Simulation summary

With DFT-r2SCAN, we obtain for tetragonal MoMnRh14 (P4/mmm) a Bader partial charge averaged over Mo sites of 1.03 e, a Bader partial charge averaged over Mn sites of 0.92 e and a Bader partial charge averaged over Rh sites of -0.14 e. Calculations on monoclinic Rb6SeBr2Cl2 (C2/m) with r²SCAN+rVV10 yield a hole effective mass mh* at 17° from [001] of 32 m_0. With DFT-r2SCAN, we obtain for trigonal Ti10Ga6N (P-31m) a Drude plasma frequency of 2.21 eV, a √⟨v_F²⟩ of 2.24 ×10⁵ m/s, a ρλ of 24.0 ×10⁻¹⁶ Ω m², a minimum plasma energy ħω_p of 2.03 eV, a plasma frequency along the direction where it is highest of 2.52 eV and a resistivity scaling figure of merit ρλ for the best axis of 20.4 ×10⁻¹⁶ Ω m². Calculations on monoclinic Nb9WO25 (C2) with r²SCAN+U yield a DOS at EF of 0.14 per eV per atom. Calculations on CsNaGe2 (P21/c) with DFT-r2SCAN yield an effective mass of holes at 10° to the ab-plane normal of 0.67 m_0, a hole effective mass along b of 3.8 m_0 and a m* of holes at 10° from the a-axis of 5.5 m_0. Calculations on monoclinic Sr2SnO(PO4)2 (C2/c) with DFT-r2SCAN yield a ΔEf of -2.78 eV atom⁻¹. With r²SCAN+rVV10 shifted to the HSE06 gap, we obtain for monoclinic C17H18O4S (P21) a RI at 589 nm (along b) of 1.66, a refractive index at 589 nm for light polarized at 10° to a of 1.76 and a refractive index n for 589 nm light polarised at 13° to the c axis of 1.87. Calculations on tetragonal SrRuSi (P4/nmm) with DFT-r2SCAN yield an unscreened Drude plasma frequency ħω_p of 1.76 eV, a minimum Drude plasma frequency over polarization directions of 1.11 eV, an energy of the lowest-lying plasmon of 13.28 eV, a solar absorptance of an opaque sample of 54 %, a T_vis of a 10 nm film of 48 % and a width of the photon-energy range with hyperbolic dispersion of 0.00 eV. With DFT-r2SCAN, we obtain for monoclinic LaZrTa3O11 (C2) a nearest-neighbour Ta–O distance of 1.93 Å, a nearest-neighbour Zr–O distance of 2.06 Å and a nearest-neighbour La–O distance of 2.43 Å. With r²SCAN+rVV10 shifted to the HSE06 gap, we obtain for Zr2Br3Cl3 (P-62m) a RI (long-wavelength limit) of 2.82, a high-frequency dielectric constant of 7.96, a long-wavelength refractive-index anisotropy of 2.053, a birefringence at 589 nm of 1.203, a direct-transition absorption onset at α = 1 × 10⁴ cm⁻¹ of 1.28 eV and a calculated onset–gap separation (E_onset − E_gap) of 0.25 eV. With DFT-r2SCAN, we obtain for hexagonal Sc3NiAl3Sn2 (P-62m) a DOS at the Fermi level (SOC included) of 0.59 per eV per atom. Calculations on monoclinic Cs2LiPdF6 (C2/m) with DFT-r2SCAN yield a calculated minimum direct band gap of 0.87 eV. Calculations on tetragonal K2CoWO2(PO4)2 (P41212) with r²SCAN+U yield a calculated electronic band gap of 2.98 eV. With r²SCAN+U, we obtain for monoclinic Rb2AgPuBr6 (P21/c) a nearest-neighbour Ag–Br distance of 2.84 Å, a nearest-neighbour Pu–Br distance of 2.88 Å and a nearest-neighbour Rb–Br distance of 3.46 Å. Calculations on tetragonal Rh4PdPt5 (P4/mmm) with DFT-r2SCAN yield a Rh 4d PDOS at EF (states/eV/Rh atom) of 1.54, a Pd 4d PDOS at EF (states/eV/Pd atom) of 0.86 and a Pt 5d PDOS at EF (states/eV/Pt atom) of 1.03. Calculations on Na2InSbSe4 (P2/m) with r²SCAN+rVV10 yield a principal component of the electric field gradient at the indium site of -0.71 ×10²¹ V/m², a η of the EFG at In of 0.40, an In quadrupolar coupling constant CQ (absolute value) of 13.2 MHz, a highest In NQR frequency of 2.17 MHz, a principal component of the electric field gradient at the antimony site of 1.17 ×10²¹ V/m² and a η of the EFG at Sb of 0.44. Calculations on orthorhombic Sr6Ir(CN2)2N3 (P21212) with DFT-r2SCAN yield a calculated minimum direct band gap of 1.10 eV and a calculated Eg (with SOC) of 0.95 eV. With r²SCAN+rVV10, we obtain for orthorhombic CsTmMgS3 (Cmcm) a principal component of the electric field gradient at the cesium site of 7.55 ×10²¹ V/m², a η of the EFG at Cs of 0.09, a Cs quadrupolar coupling constant CQ (absolute value) of 0.626 MHz, a highest Cs NQR frequency of 0.134 MHz, a principal component of the electric field gradient at the magnesium site of -1.54 ×10²¹ V/m² and a η of the EFG at Mg of 0.37. Calculations on Ba2AgZn3Al4 (P-4m2) with DFT-r2SCAN yield a reflectance trough wavelength of 460 nm and a dip reflectance of 52 %. Calculations on orthorhombic Ca2LaGa4 (Immm) with DFT-r2SCAN (remark: metallic, and in good metals electrons carry most of the heat) yield a K/μ of 1.40, a longitudinal elastic wave velocity (vl) of 4.63 km s⁻¹, a shear-wave speed cs of 2.80 km s⁻¹, a mean sound velocity vm of 3.10 km s⁻¹, a Debye temperature TD of 314 K and an amorphous limit of the lattice thermal conductivity of 0.66 W m⁻¹ K⁻¹. Calculations on trigonal ZnPtIrO6 (P-31c) with DFT-r2SCAN yield an electron mass m* in the basal (ab) plane of 5.6 m_0 and an electron effective mass along the c axis of 7.8 m_0. Calculations on triclinic C13H15N5O2S (P-1) with r²SCAN+rVV10 yield an electron effective mass m* of 13.00 m_0. Calculations on tetragonal Ni12GaAs3 (P4/mmm) with DFT-r2SCAN yield an As 4s PDOS per atom integrated over occupied states of 1.7, a band center ε_4s − EF of occupied As states of -12.84 eV, an As 4p PDOS per atom integrated over occupied states of 3.7 and a band center ε_4p − EF of occupied As states of -5.98 eV. With DFT-r2SCAN, we obtain for orthorhombic Cr3Rh5 (Amm2) a nearest-neighbour Cr–Rh distance of 2.64 Å and a nearest-neighbour spacing d(Rh–Rh) of 2.65 Å. Calculations on tetragonal La2YAlC (P4/mmm) with DFT-r2SCAN (remark: metallic, and in good metals electrons carry most of the heat) yield a K/μ of 1.44, a longitudinal elastic wave velocity (vl) of 4.94 km s⁻¹, a shear-wave speed cs of 2.96 km s⁻¹, a mean sound velocity vm of 3.28 km s⁻¹, a Debye temperature TD of 326 K and an amorphous limit of the lattice thermal conductivity of 0.67 W m⁻¹ K⁻¹. Calculations on rhombohedral Mg3Cu2Al7 (R-3m) with DFT-r2SCAN yield a shear modulus μ of 34.3 GPa, an E-modulus of 89.9 GPa, a transverse contraction ratio of 0.31, a density ρ of 3.14 g cm⁻³, a bulk modulus of elasticity of 78.4 GPa and a universal elastic anisotropy index of 0.57. Calculations on ErYCu2O4 (P-3m1) with DFT-r2SCAN yield a ΔEf of -2.62 eV atom⁻¹. Calculations on rhombohedral Ca3Ag8Zn (R3m) with DFT-r2SCAN yield a ρλ product along the least favorable axis of 18.4 ×10⁻¹⁶ Ω m². Calculations on tetragonal Hg2NbCl5 (I4mm) with r²SCAN+rVV10 yield a Bader partial charge averaged over Hg sites of 0.23 e, a Bader partial charge averaged over Nb sites of 2.24 e and a Bader partial charge averaged over Cl sites of -0.54 e. With r²SCAN shifted to the HSE06 gap, we obtain for monoclinic Fr2(NH3)H2 (Cm) a direct-transition absorption onset at α = 1 × 10⁴ cm⁻¹ of 3.60 eV, a calculated onset–gap separation (E_onset − E_gap) of 0.03 eV, a direct-transition absorption onset at α = 10 × 10⁴ cm⁻¹ of 4.09 eV, a direct optical absorption coefficient α at λ = 589 nm of 0.00 per μm and a photovoltaic efficiency limit of a 0.5 μm film from direct optical transitions of 0.8 %. Calculations on tetragonal ThCoSiC (P4/nmm) with DFT-r2SCAN yield an avg. Bader vol. (Th) of 19.8 Å^3, an avg. Bader vol. (Co) of 13.9 Å^3, an avg. Bader vol. (Si) of 10.8 Å^3 and an avg. Bader vol. (C) of 16.3 Å^3. Calculations on triclinic C5H6N2NiO6 (P-1) with r²SCAN+U+rVV10 yield a bulk modulus B0 of 39 GPa.